First-principles data

karelianite (O3V2), vanadium-site Mn, 25% Mn by DFT-r2SCAN => density of states N(E) averaged over approximately E_F ± 0.4 eV 0.510 states/eV per atom, DOS spin polarization near E_F 99.96 %, net spin magnetic moment per cell 10 μB, largest on-site spin moment 4.039 μB
L12 Pt3Sn, Sn-site Cr, 1 in 8 by DFT-PBEsol => density of states N(E) averaged over approximately E_F ± 0.4 eV 0.521 states/eV per atom, DOS spin polarization near E_F 26.34 %, net spin magnetic moment per cell 3.189 μB, largest on-site spin moment 2.937 μB
alpha-Ta2C in P-3m1, In substituting for Ta, 1 in 18 by AM05 => density of states N(E) averaged over approximately E_F ± 0.4 eV 0.321 states/eV per atom
Cr2NbTa2Ti3W8 in Pm, #6 by HISS+SOC => density of states N(E) averaged over approximately E_F ± 0.4 eV 0.715 states/eV per atom
W-Al compound WAl4 in P1, #1, W-site Pb (11-fold site), 1 in 6 by DFT-r2SCAN => density of states N(E) averaged over approximately E_F ± 0.4 eV 0.275 states/eV per atom
Mg2Rh3Si (magnesium rhodium silicide) in Cmmm, #65, neutral Mg vacancy defect (next to 4 Mg, 8 Rh and 2 Si), 36-atom cell by DFT-HSE06 => density of states N(E) averaged over approximately E_F ± 0.4 eV 0.242 states/eV per atom
Mg-Ir-Au compound Mg3IrAu2 in P4/mmm, #123, Mg-site In (next to 4 Au, 4 Ir and 6 Mg), 1 in 12 by DFT (LDA) (remark: doubtful: the k-mesh, or the interpolation on it, may be too coarse) => density of states N(E) averaged over approximately E_F ± 0.4 eV 0.271 states/eV per atom
Nb2B3 (niobium boride) in Cmcm, #63, Nb-site Zr (7-fold site), 25% Zr by rMS-RPBEl => density of states N(E) averaged over approximately E_F ± 0.4 eV 0.266 states/eV per atom
Zr-Pt-Zn compound ZrPtZn in P-62m, #189 by DFT-PBEsol => density of states N(E) averaged over approximately E_F ± 0.4 eV 0.618 states/eV per atom
C40 VSi2 in P6222 by SCAN => density of states N(E) averaged over approximately E_F ± 0.4 eV 0.444 states/eV per atom
ordered Sn0.375Ge0.625 in Cm, #8, neutral Sn vacancy defect (site 3 of 3), 32-atom cell by mBEEF => density of states N(E) averaged over approximately E_F ± 0.4 eV 0.159 states/eV per atom
Ba2SrPd4Sn3 in P-4m2 by DFT-HSE06 => density of states N(E) averaged over approximately E_F ± 0.4 eV 0.497 states/eV per atom
Hf6FeTe2 in P31m by DFT-PBEsol => density of states N(E) averaged over approximately E_F ± 0.4 eV 0.700 states/eV per atom
CHf6N5 in R-3, #148, N-site As (site 1 of 3), 1 in 20 by DFT-HSE06 => density of states N(E) averaged over approximately E_F ± 0.4 eV 0.167 states/eV per atom
FeNiTe (iron nickel telluride), two-dimensional crystal by DFT-PBEsol => density of states N(E) averaged over approximately E_F ± 0.4 eV 0.732 states/eV per atom, DOS spin polarization near E_F -16.83 %, largest on-site spin moment 2.375 μB
TaW5Mo3 in P-1, neutral Mo vacancy (site 1 of 4), 36-atom cell by HSEsol => density of states N(E) averaged over approximately E_F ± 0.4 eV 0.398 states/eV per atom